CoHf4Si [#124] / r2SCAN / abs(m_spin) on Co (SOC): 0.19 Bohr magnetons
CdKGeP2 [#2] / r2SCAN+rVV10 / cell volume per atom: 24.3 Å³ per atom